Computed values

RuCo, slab model of the (001) surface, film thickness ~12 Å by optB88-vdW => calculated VBM–CBM gap 0.00 eV
Sn<sub>2</sub>CdPb<sub>3</sub>Te<sub>3</sub>Se<sub>3</sub> (Amm2) by LDA (remark: doubtful: it includes the strain energy of another functional's geometry) => E<sub>form</sub> -0.35 eV atom⁻¹
lithium metaaluminate (LiAlO<sub>2</sub>) (P4<sub>1</sub>2<sub>1</sub>2), neutral V<sub>Al</sub>, 32-atom supercell by BLYP => net spin magnetisation per cell 3 μB, maximum site-projected spin moment 0.611 μB
cobalt aluminide (CoAl), slab model of the (100) surface, thickness ≈ 8 Å, indices referred to the ordered cell, Ge substituted for the outermost Al by LDA (remark: doubtful) => vacuum work function 4.78 eV
Ni<sub>2</sub>PtIrSi<sub>4</sub> (Pm), neutral Ni<sub>i</sub>, relative to the pure elements, supercell of 32 atoms by r²SCAN (remark: doubtful: it includes the strain energy of another functional's geometry) => defect formation energy 0.64 eV
(11-20)-oriented GaInNAs surface (P3m1), 5.6 Å thick by PBE => γ<sub>surf</sub> 0.06 J m⁻²
Co<sub>5</sub>Fe (Cm) by PBEsol => net magnetization 1.69 μB per atom
titania-II (Pbcn), N<sub>O</sub>, 1 of 16 replaced by SevenNet-0 (machine-learned potential) => substitution energy E<sub>sub</sub> 4.38 eV
Nb<sub>3</sub>TaN<sub>4</sub>O<sub>4</sub> (Cm) by PBE => mixing energy relative to TaNO and NbNO in the C2/m structure 4.721 meV per atom
VTl<sub>2</sub>CS (P-6m2), Pb<sub>Tl</sub>, 7.14% Pb substitution by MS2 => density of states within about 0.4 eV of the Fermi energy 0.219 states/eV per atom, spin polarisation in the vicinity of the Fermi level 21.76 %, net spin magnetisation per cell 7.046 μB, maximum site-projected spin moment 1.335 μB
(010)-oriented ordered Hf<sub>0.5</sub>Zr<sub>0.5</sub>O<sub>2</sub> surface (P2<sub>1</sub>/m), 5.4 Å thick by PBEsol => calculated smallest direct gap 2.888 eV
Nb2MoSi6 (C222), (001) surface, 13.1 Å film by PBEsol => vacuum work function 3.95 eV
(0001)-oriented dhcp lanthanum surface, 15.2 Å thick by PBE => average distance from each atom to its closest neighbor 3.651 angstrom, film thickness measured between the outermost atomic centers 11.88 angstrom, min. internuclear distance 3.629 angstrom
ordered NiAl<sub>0.5</sub>In<sub>2.5</sub> (P2/m) by PET-OMat-S (machine-learned potential) => cell volume per atom 20.9 Å³/atom
(11-20)-oriented GaAuHf surface (P-6m2), 8.9 Å thick by PBE => γ<sub>surf</sub> 1.48 J m⁻²
ordered Zr<sub>0.5</sub>Ti<sub>0.5</sub>Si, slab model of the (100) surface, thickness ≈ 8 Å, indices referred to the ordered cell, V substituted for the outermost Ti by HSE06 => calculated VBM–CBM gap 0.00 eV